First-principles data

formula	space group	case	theory	remark	result	expt.
Pd2GeSi	Pmc21	using the Ni2GeSi cell parameters	hybrid DFT (HSE06)	-	calculated band gap 0.00 eV	-
SbP5	Cm	-	HSE06+D3(BJ)	-	calculated smallest direct gap 0.832 eV	-
LiBa2RuO6	Fm-3m	-	r2SCAN+SOC	-	density of states within about 0.2 eV of the Fermi level 0.560 states/eV per atom	-
Fe3Ag3O4	R-3m	-	PET-OMat-S (machine-learned potential)	not the ground state	elastic constant C44 1.21 GPa; Poisson's ratio (Hill average) 0.423	-
MnAl	Cmcm	-	DFT (PBEsol)	-	density of states within about 0.2 eV of the Fermi level 0.605 states/eV per atom; mean Fermi velocity 3.450 10⁵ m/s; spin polarisation near the Fermi level -14.77 %; largest spin moment on one atom 2.410 μB	MnAl (τ, P4/mmm): ordered moment 1.94 μB (for Mn)
AgGeP	R3m	-	PET-OMat-S+D3(BJ) (machine-learned potential)	-	energy of formation 0.07 eV per atom	-
MoPt2Au	P4/mmm	using the MoPt2Cu cell parameters	SevenNet-l3i5 (machine-learned potential)	without LO-TO splitting	top optical phonon 316 cm⁻¹	-
CdZn4S5	R3m	-	DFT (r2SCAN)	without LO-TO splitting	top optical phonon 346 cm⁻¹	-
TiAg5	P-62m	-	DFT (r2SCAN)	-	resistivity from phonons at 300 K (in the basal plane) 24.96 μΩ cm; resistivity from phonons at 300 K (along c) 31.11 μΩ cm; electron-phonon coupling constant λ 0.398; electrons' mean free path at 300 K 5.325 nm	-
K2TlPBr6	R-3	-	DFT (PBEsol)	-	volume 34.7 Å³ per atom	-
Si7C5	P31m	-	TPSS	-	energy of formation -0.11 eV per atom	-
BaRh2GeP	I4mm	-	hybrid DFT (HSE06)	-	density of states within about 0.2 eV of the Fermi level 0.313 states/eV per atom	-